First-principles data

When Pb2Mg2S3Se [R-3m] is calculated with r2SCAN meta-GGA, the density is 5.844 g/cm³, the mean distance to the nearest neighbour is 2.791 Å, the lattice constant a is 3.955 Å, the lattice constant c is 40.16 Å and the mean distance from the Mg site to its 6 nearest neighbours is 2.689 Å. We ran r2SCAN meta-GGA on the zirconium titanium boride ZrTi2B6 [R-3m] and found that its density is 5.069 g/cm³, its mean distance to the nearest neighbour is 1.987 Å, its lattice constant a is 5.329 Å, its lattice constant c is 10.06 Å and its mean distance from the Zr site to its 12 nearest neighbours is 2.449 Å. When the strontium indium silver selenide SrInAgSe3 [Cmcm] is calculated with r2SCAN meta-GGA, the density is 6.053 g/cm³, the mean distance to the nearest neighbour is 2.726 Å, the lattice constant a is 4.142 Å, the lattice constant b is 13.38 Å, the lattice constant c is 10.83 Å and the mean distance from the In site to its 6 nearest neighbours is 2.855 Å. When the ruthenium nickel platinum oxide Ru2NiPtO8 [Immm] is calculated with GGA-PBEsol, the density is 7.957 g/cm³, the mean distance to the nearest neighbour is 1.922 Å, the lattice constant a is 6.160 Å, the lattice constant b is 6.248 Å, the lattice constant c is 6.332 Å and the mean distance from the Ni site to its 6 nearest neighbours is 1.955 Å.